Computed values

r²SCAN+rVV10 predicts that C13H21NO4S (C2) has an electric field gradient V_zz at N of -11.6 ×10²¹ V/m², a η of the EFG at N of 0.20, a magnitude of the N quadrupole coupling constant of 5.74 MHz, a highest pure quadrupole resonance frequency of nitrogen of 4.59 MHz, an electric field gradient V_zz at S of 3.60 ×10²¹ V/m² and a η of the EFG at S of 0.64. r2SCAN gives BaCa₁₀Mg₂ (Fmmm) a real dielectric function ε_1(633 nm) of -8.6 and an imaginary part of the dielectric constant at a wavelength of 633 nm of 3.8. r²SCAN+rVV10 gives Mg₃In₂Se₆ (R3) an elastic constant C11 of 53.7 GPa, an elastic constant C12 of 26.6 GPa, an elastic constant C13 of 21.3 GPa, an elastic constant C33 of 67.8 GPa, an elastic constant C44 of 14.5 GPa and an elastic constant C14 of -0.1 GPa. r²SCAN+rVV10 predicts that TlRuCl₆ (C2/c) has a hole eff. mass (9° from [10−1]) of 0.62 m₀, a hole effective mass along b of 0.68 m₀ and a hole eff. mass (4° from [101]) of 1.1 m₀. r2SCAN predicts that AgInP₂O₇ (P2₁/c) has an elastic constant C11 of 160 GPa, an elastic constant C12 of 60.8 GPa, an elastic constant C13 of 69.1 GPa, an elastic constant C22 of 84.3 GPa, an elastic constant C23 of 60.4 GPa and an elastic constant C33 of 128 GPa. r²SCAN shifted to the HSE06 gap predicts that La2Ce2O7 (Fd-3m) has a direct absorption edge (α = 10 μm⁻¹) of 4.39 eV, a direct contribution to the absorption coefficient at 589 nm of 0.00 per μm and a η_max of an ideal 0.5 μm thick solar cell (direct transitions only) of 0.0 %. r²SCAN+U+rVV10 gives Cs₄MnAs₂Cl₁₂ (R-3m) a CBM effective mass of 0.71 m₀. r2SCAN predicts that Sc₂HfFe₉ (R-3m) has an electric field gradient V_zz at Sc of 0.51 ×10²¹ V/m², a η of the EFG at Sc of 0.00, a magnitude of the Sc quadrupole coupling constant of 2.70 MHz, a highest pure quadrupole resonance frequency of scandium of 0.578 MHz, an electric field gradient V_zz at Hf of 19.1 ×10²¹ V/m² and a η of the EFG at Hf of 0.00.